Calculated properties

compound & space group & case & functional & remark & surface energy γ [J/m²] \\
\hline
SbAlTe3 & P21/m & (010) surface, 6.1 Å film & PBEsol & - & 0.3 \\
(110)-oriented V3Cr5 surface & #123 & film 8.1 angstroms in thickness & LDA & doubtful: it includes the strain energy of another functional's geometry & 3.6 \\
(110)-oriented Ba2Nb2O7 surface & #12 & film 12.4 angstroms in thickness & r2SCAN & - & 0.5 \\
(001)-oriented MgRh4Se8 surface & #216 & film 15.6 angstroms in thickness & PET-MAD-S 1.6 (machine-learned potential) & - & 0.4 \\
(11-20)-oriented YHfP2 surface & #166 & film 7.6 angstroms in thickness & PBEsol & - & 1.7 \\
Mg4Zr5 & I4/mmm & (100) surface, 14.1 Å film & LDA & doubtful: it includes the strain energy of another functional's geometry & 1.7 \\
Li2Cu2TiS4 & I-42m & (001) surface, 5.6 Å film & HISS & doubtful: it includes the strain energy of another functional's geometry & 0.4 \\
(11-20)-oriented La6NbO12 surface & #148 & film 10.2 angstroms in thickness & r2SCAN & - & 1.0 \\
(110)-oriented Au5Zn4Ge surface & #123 & film 4.5 angstroms in thickness & HSE06 & doubtful: it includes the strain energy of another functional's geometry & 0.6 \\
(110)-oriented TaOsSb surface & #216 & film 13.1 angstroms in thickness & r2SCAN+SOC & doubtful: it includes the strain energy of another functional's geometry & 2.1 \\
(100)-oriented Ba2Cu3O5 surface & #65 & film 4.0 angstroms in thickness & MACE-MPA-0 (machine-learned potential) & - & 0.6 \\
(001)-oriented Pd6Au5In surface & #71 & film 6.2 angstroms in thickness & PBEsol & - & 1.5 \\
(101)-oriented HfV2Ga4 surface & #139 & film 4.0 angstroms in thickness & HSE06 & doubtful: it includes the strain energy of another functional's geometry & 1.6 \\
(110)-oriented Nb5Mo4 surface & #139 & film 20.4 angstroms in thickness & SevenNet-l3i5 (machine-learned potential) & - & 2.2 \\
(001)-oriented NiSeS surface & #198 & film 5.7 angstroms in thickness & r2SCAN & - & 0.3 \\
(100)-oriented YScAs surface & #129 & film 12.2 angstroms in thickness & r2SCAN+SOC & - & 1.3 \\
(001)-oriented CaNi4Sn6 surface & #121 & film 14.0 angstroms in thickness & r2SCAN+rVV10 & - & 0.7 \\
(110)-oriented SrCaAuAg surface & #216 & film 10.5 angstroms in thickness & PBEsol & - & 0.6 \\
(100)-oriented Pt2Ag5 surface & #12 & film 8.9 angstroms in thickness & WC & doubtful: it includes the strain energy of another functional's geometry & 1.7 \\
(11-20)-oriented Hf2InN surface & #160 & film 8.0 angstroms in thickness & r2SCAN & - & 1.8 \\
ZrCu2Sn & P63/mmc & (10-10) surface, 7.4 Å film & r2SCAN & - & 1.8 \\
MgZnS2 & I-42d & (110) surface, 3.9 Å film & PET-OMAD-S (machine-learned potential) & - & 0.5 \\
In3PAs2 & P-3m1 & (10-10) surface, 6.8 Å film & MS-B86bl & doubtful: it includes the strain energy of another functional's geometry & 0.5 \\
CoZnSn & Ama2 & (100) surface, 10.3 Å film & HSE06 & doubtful: it includes the strain energy of another functional's geometry & 1.2 \\
(11-20)-oriented Zr4SnC2Sb surface & #187 & film 6.7 angstroms in thickness & MS0 & doubtful: it includes the strain energy of another functional's geometry & 1.8 \\
HfTi2V2N5 & I4/mmm & (110) surface, 8.5 Å film & PBEsol & - & 1.3 \\
(100)-oriented CsCuF3 surface & #140 & film 12.9 angstroms in thickness & PBEsol & - & 0.2 \\
(110)-oriented MgZr3Pt2PdAl2 surface & #38 & film 6.9 angstroms in thickness & r2SCAN+SOC & doubtful: it includes the strain energy of another functional's geometry & 1.9 \\
(11-20)-oriented Pb3CdSnS5 surface & #160 & film 8.2 angstroms in thickness & PBEsol & - & 0.3 \\
(10-11)-oriented La2Pd6Sn surface & #164 & film 7.7 angstroms in thickness & rev-vdW-DF2 & - & 1.2 \\
Au5CuSn6 & P-31m & (10-10) surface, 6.4 Å film & r2SCAN & - & 0.7 \\
(010)-oriented KCaBrI2 surface & #11 & film 6.9 angstroms in thickness & HSE06 & - & 0.2 \\